Simulation summary

- Cr$_2$O$_6$Re(100) slab [P4$_2$/mnm, No. 136], 6.7 Å slab: r²SCAN work function 5.69 eV